First-principles data

We ran r2SCAN ΔSCF on r2SCAN+rVV10 geometries on a surface Ni atom (bonded to 4 Si, and to F of the adsorbate; 0.2 Å above the adsorbate-free surface's top heavy atom) beside reacted MoF6 (split into F4Mo (on Ni and Si) and 2 × F (on Si)) on pristine NiSi(010) in the Pnma setting with b as the smallest lattice parameter (surface coverage 0.89 nm⁻²) (remark: its lab check passed, but had no case like this; the thin slab distorts; the surface is metastable, as it has a lower form; its calibration, in a metal, may not carry over; other products may be lower) and found that its Ni 2p3/2 core-level binding energy relative to E_F (calibrated against one experimental peak) is 853.11 eV.
When a surface Ni atom (bonded to 6 Al and 4 Ni, and to O of the adsorbate; 0.2 Å below the adsorbate-free surface's top heavy atom) beside reacted O3 (split into 3 × O (on Al and Ni)) on clean NiAl(110) (surface coverage 1.08 nm⁻²) is calculated with RPBE ΔSCF on r2SCAN+rVV10 geometries (remark: its lab check passed, but had no case like this; other products may be lower), the Ni 2p3/2 core-level binding energy relative to E_F (calibrated against one experimental peak) is 852.53 eV and the Ni 2p3/2 binding energy shift relative to the substrate peak is -0.35 eV.